Calculated properties

crystal, space group, functional, magnetization M [μ_B/atom]
rhombohedral K4LiCe3S8, "R-3m, rhombohedral", r²SCAN+rVV10, 0.06
rhombohedral BaAuAl2, "R-3m, rhombohedral", r²SCAN, 0.21
tetragonal ScHf2Al2, "P4/mbm, tetragonal", r²SCAN, 0.09
monoclinic Tl2SrPuS4, "P2/m, monoclinic", r²SCAN+rVV10, 0.00
tetragonal Ba5ZnGa2, "I4/mcm, tetragonal", r²SCAN, 0.02
Ba3RuO7, P4/mbm, r²SCAN, 0.00
monoclinic MnAl2I4Br4, "C2/m, monoclinic", r²SCAN+U+rVV10, 0.00
orthorhombic V2Rh3Si, "Cmmm, orthorhombic", r²SCAN, 0.10
rhombohedral Fr3VBr6, "R-3c, rhombohedral", r²SCAN+U+rVV10, 0.20
monoclinic Rb2TcCl2F4, "C2/m, monoclinic", r²SCAN, 0.00
tetragonal Ba4In2P, "I4/mmm, tetragonal", r²SCAN, 0.04
KPtPaTe3, Cmcm, r²SCAN+rVV10, 0.00
monoclinic Na3Pb2NpS6, "C2/m, monoclinic", r²SCAN, 0.00
Ba2CeMoO6, I4/m, r²SCAN+U, 0.00
orthorhombic Zr2AuZn3, "Fmmm, orthorhombic", r²SCAN, 0.00
monoclinic MgUF5, "C2/c, monoclinic", r²SCAN+U, 0.43